DFT results

- orthorhombic Nb5 Pt1 Ru6 in Immm, orthorhombic, (001) slab, thickness t = 19.0 Å: HISS work function 4.6 eV
- Ti3Rh4Au in R-3m, (10-10) surface, 6.3 Å film: HSE work function 4.0 eV
- tetragonal Au1 Ba1 Sn3 in I4mm, tetragonal, (100) slab, thickness t = 5.0 Å: HSE12+SOC work function 4.1 eV
- Ba1 Ge2 Mg2, (100) surface slab, thickness ~9 Å, Al replacing the outermost Mg atoms: GGA-PBEsol work function 3.3 eV
- hexagonal Cu3 Si1 Ti2 in P63/mmc, hexagonal, (10-10) slab, thickness t = 4.2 Å: HSEsol (remark: doubtful) work function 4.1 eV
- orthorhombic Mg1 Rh2 Si1 in Cmcm, orthorhombic, (001) slab, thickness t = 7.0 Å: HISS work function 3.8 eV
- Ti3 V1, (110) surface slab, ca. 11 Å thick: DFT-LDA work function 3.6 eV
- rhombohedral C1 Se3 Ta3 in R-3, rhombohedral, two-dimensional (2D) nanosheet, 1 layer thick: vdW-DF3-opt2 work function 5.0 eV